Computed values

Formula	Symmetry	System	Method	Remark	Result
orthorhombic IrO4Rh	Cmmm	-	PBE	-	density of states within about 0.4 eV of the Fermi level 0.485 states/eV per atom
hexagonal C2TiW	P-6m2	-	RPBE	doubtful: it includes the strain energy of another functional's geometry	formation energy -0.37 eV/atom
Rb2MoO4	P-1	W substituting for Mo, 1 in 4	PBEsol	-	lattice constant a 6.232 Å; lattice constant b 7.107 Å; lattice constant c 7.823 Å; mean distance from the doped site to its 4 nearest neighbours 1.794 Å; change in volume per atom 0.321 %
trigonal Ga2InP3	P3m1	neutral interstitial O atom, supercell of 24 atoms	SCAN	-	computed widest gap near the Fermi level 1.265 eV; computed gap between filled and empty levels 1.265 eV
monoclinic Al2GaInN6Sc2	C2	-	PET-OMAD-S (machine-learned potential)	-	bulk modulus 213 GPa
tetragonal LiMn2Se4	I41/amd	neutral vacant Li site, supercell of 28 atoms	PBE	-	mean outward shift of the defect site's first shell of neighbours -0.047 Å; largest shift of a host atom 0.052 Å
hexagonal CrSi (11-20)	P63/mmc	t_film = 6.2 Å	PBE	doubtful	mean distance to the nearest neighbour 2.171 Å; distance between the film's outermost nuclei 4.449 Å; shortest distance between two atoms 1.912 Å
orthorhombic ordered Ga0.5Al0.5Sb0.25As0.75	Fmm2	-	PBEsol	-	formation energy -0.29 eV/atom
MgCdTe2	R3m	(11-20) surface, 13.9 Å film	PBE0@PBE	-	computed band gap 3.03 eV
Sn4As3P	Pm-3m	S substituting for As, 1 in 12	PBEsol	-	density of states within about 0.4 eV of the Fermi level 0.352 states/eV per atom
tetragonal HfNi2Si2	I4/mmm	-	PBEsol	-	volume 13.3 Å³/atom
orthorhombic ordered Ga0.6Al0.4As0.2Sb0.8	Imm2	-	PBEsol	-	bulk modulus 56 GPa